DFT results

AlN, arsenic substitutional on nitrogen (AsN), charge +2, spin 1, about Cs symmetry, nucleus: Al with 4 N at 1.85 to 2.15 Å, 1 As at 2.49 Å and 3 Al at 2.62 Å, 2.49 Å from the atom with the most spin by r2SCAN on HSE06 geometries → ²⁷Al quadrupolar coupling constant 15.1 MHz, spin-up minus spin-down electron count in the atom's Voronoi cell 0.039 electrons
alpha-Al2O3 [R-3c, no. 167], arsenic substitutional on aluminum (AsAl), charge -1, spin 1/2, about C3 symmetry, nucleus: Al with 6 O at 1.87 to 1.98 Å, 3.19 Å from the atom with the most spin by r2SCAN on HSE06 geometries → ²⁷Al quadrupolar coupling constant 2.23 MHz, spin-up minus spin-down electron count in the atom's Voronoi cell 0.009 electrons